Simulation summary

[DFT-r2SCAN] I5LiNa4 [R-3m], (11-20) biaxial strain, ε = +2%: hole conductivity effective mass (directional harmonic mean) = 0.914 mₑ, E_strain = 2.530 meV atom⁻¹, ⟨σ_∥⟩ (tension positive) = 0.619 GPa
[DFT-HSE06] CdO2S2Sr2Zn [P3m1]: theoretical bandgap energy = 3.28 eV